Simulation summary

N2H4* → NH2NH* + H* on Mo(110) precovered with 6.2 I/nm², cell cross-section 1.12 nm^2
functional: rev-vdW-DF2
remark: this method missed its lab check on clean surfaces' barriers
E_a from the adsorbed reactant: 0.76 eV
reverse reaction barrier with respect to separately adsorbed products: 1.75 eV
difference in gas-referenced transition-state energy between the covered and clean surfaces (covered − clean): 0.79 eV

bond scission in adsorbed SiHCl3 yielding SiCl3* + H* on the Ni/Si termination of NiSi(010) (Miller indices for b < a < c)
functional: RPBE//rev-vdW-DF2
remark: the reactant is unbound in this method, so this means little; the top lies below the separated reactants or products
E_a from the adsorbed reactant: -0.02 eV

CF* → C* + F* on C-precovered Ru(0001) (3.9 C atoms/nm²), cell cross-section 1.02 nm^2
functional: optB88-vdW//rev-vdW-DF2
remark: the same calculation in rev-vdW-DF2 missed its lab check on clean surfaces' barriers; the layer rearranges into a higher form than its reference, and a lower one may exist; the search may have missed a lower arrangement of the layer
E_a from the adsorbed reactant: 1.31 eV
reverse reaction barrier with respect to separately adsorbed products: 1.03 eV
difference in gas-referenced transition-state energy between the covered and clean surfaces (covered − clean): 0.86 eV

dissociation of adsorbed Al(CH3)3F into adsorbed Al(CH3)3 and F on the Al/Ru-terminated RuAl(110) surface
functional: RPBE//rev-vdW-DF2
remark: a bond is so stretched that an adsorbate may be little more than its pieces; only an estimate, as no saddle converged
E_a from the adsorbed reactant: 0.17 eV

the reaction Ir(C2H4)2(acac)* → Ir(CH3C(O)CC(CH3)O)(C2H4)2* + H* on Ir(111) precovered with 5.6 CO per nm², 1.61 nm² cell, acac: acetylacetonate
functional: RPBE//rev-vdW-DF2
remark: the barrier may be too high, as the path starts above the reactants' lowest state; the reactant is unbound in this method, so this means little
E_a from the adsorbed reactant: 1.21 eV

Al(N(CH3)2)(Cp)(ads) → Al(N(CH3)2)(ads) + Cp(ads) on Ni2Al3(10-11) (Al termination)
functional: RPBE//rev-vdW-DF2
E_a from the adsorbed reactant: 0.54 eV

splitting of surface-bound CH3OH into surface-bound CH3O and H on the rhodium (211) surface already carrying 1.7 cyclopentadienyl ligands per square nanometer, cell cross-section 1.78 nm^2
functional: optB88-vdW//rev-vdW-DF2
remark: the same calculation in rev-vdW-DF2 missed its lab check on clean surfaces' barriers; the search may have missed a lower arrangement of the layer
E_a from the adsorbed reactant: 0.62 eV
reverse reaction barrier with respect to separately adsorbed products: 1.22 eV

cleavage of AlI3* into AlI2* and I* on the (110) face of Al/Ni-terminated NiAl predosed with 1.2 iPr-dad per square nanometre, 1.64 nm² cell, iPr-dad: 1,4-diisopropyl-1,4-diazabutadiene
functional: RPBE//rev-vdW-DF2
remark: an adsorbed state may be short-lived; an earlier saddle may be higher
E_a from the adsorbed reactant: 0.16 eV

reaction AlI3* → AlI2* + I* on Al-terminated θ-CuAl2(001) precovered with 2.2 Me-amd per nm², 1.83 nm² cell, Me-amd: N,N'-dimethylacetamidinate
functional: rev-vdW-DF2
remark: this method missed its lab check on clean surfaces' barriers; the layer rearranges into a higher form than its reference, and a lower one may exist; the layer has a lower arrangement that the search missed
E_a from the adsorbed reactant: 0.39 eV

reaction Si3H8* → SiH3SiH2* + SiH3* on Si-terminated PtSi(011) (axes b < a < c) precovered with 15.8 Si per nm², cell cross-section 1.58 nm^2
functional: rev-vdW-DF2
remark: this method missed its lab check on clean surfaces' barriers; the search may have missed a lower arrangement of the layer
E_a from the adsorbed reactant: 1.00 eV
TS energy vs. gas-phase reactant: 0.44 eV